{"compound": "Sc4K2S5 (0001) surface", "space_group": "P-3m1", "method": "r²SCAN+rVV10", "surface energy [J/m²]": 0.33}
{"compound": "Ca4IrGa12", "space_group": "Im-3m", "system": "(110) surface", "method": "r2SCAN meta-GGA", "surface energy [J/m²]": 0.82}
{"compound": "Tl11CuPa4F32", "space_group": "Cm", "system": "(010) surface", "method": "r2SCAN meta-GGA", "surface energy [J/m²]": 0.32}
{"compound": "RuNiLa (001) surface", "space_group": "Imma", "method": "r2SCAN meta-GGA", "surface energy [J/m²]": 1.43}
{"compound": "Sm2Ge2O7", "space_group": "Fd-3m", "system": "(211) surface", "method": "r2SCAN meta-GGA", "surface energy [J/m²]": 1.73}
{"compound": "Mg3Pt17Ga4", "space_group": "P422", "system": "(001) surface", "method": "r2SCAN meta-GGA", "surface energy [J/m²]": 1.73}
{"compound": "ZrHfInLiS6 (100) surface", "space_group": "C2/c", "method": "r²SCAN+rVV10", "surface energy [J/m²]": 0.67}
{"compound": "Ti2IrPd2", "space_group": "I4/mmm", "system": "(001) surface", "method": "r2SCAN meta-GGA", "surface energy [J/m²]": 2.06}
{"compound": "AlCsAs2Se5 (20-1) surface", "space_group": "P1", "method": "r2SCAN meta-GGA", "remark": "may be polar", "surface energy [J/m²]": 0.36}
{"compound": "MoB4 (10-11) surface", "space_group": "P6_3/mmc", "method": "r²SCAN+rVV10", "surface energy [J/m²]": 3.26}
{"compound": "NbCsTe2 (0001) surface", "space_group": "P6_3/mmc", "method": "r2SCAN meta-GGA", "surface energy [J/m²]": 0.30}
{"compound": "In2GeS4 (121) surface", "space_group": "Imma", "method": "r²SCAN+rVV10", "surface energy [J/m²]": 0.43}
{"compound": "ZnBePo2 (102) surface", "space_group": "I-42d", "method": "r2SCAN meta-GGA", "surface energy [J/m²]": 0.28}
{"compound": "Ti2TaMnCo4", "space_group": "P4/mmm", "system": "(101) surface", "method": "r2SCAN meta-GGA", "surface energy [J/m²]": 2.69}
{"compound": "Mg3Sc (211) surface", "space_group": "I-43m", "method": "r2SCAN meta-GGA", "surface energy [J/m²]": 0.94}
{"compound": "InMgAs (012) surface", "space_group": "P2_1/m", "method": "r2SCAN meta-GGA", "surface energy [J/m²]": 0.38}
{"compound": "apatite-type V3Ba5O12F (0001) surface", "method": "r2SCAN meta-GGA", "remark": "may be polar", "surface energy [J/m²]": 1.12}
{"compound": "B8SbAs5P2", "space_group": "Pm", "system": "(001) surface", "method": "r2SCAN meta-GGA", "surface energy [J/m²]": 1.26}
{"compound": "WTi4Ge5Sb5 (001) surface", "space_group": "P4/nmm", "method": "r2SCAN meta-GGA", "surface energy [J/m²]": 0.74}
{"compound": "B2 CoGa", "space_group": "Pm-3m", "system": "(221) surface", "method": "r2SCAN meta-GGA", "surface energy [J/m²]": 1.84}
{"compound": "Hf7N", "space_group": "P63/mmc", "system": "(10-12) surface", "method": "r2SCAN meta-GGA", "surface energy [J/m²]": 2.10}
{"compound": "Hf2C (01-13) surface", "space_group": "P-3m1", "method": "r2SCAN meta-GGA", "surface energy [J/m²]": 2.07}
{"compound": "AlBeZnPN4 (110) surface", "space_group": "Pc", "method": "r2SCAN meta-GGA", "remark": "may be polar", "surface energy [J/m²]": 1.87}
{"compound": "half-Heusler PdMnTe (110) surface", "method": "r2SCAN meta-GGA", "surface energy [J/m²]": 0.68}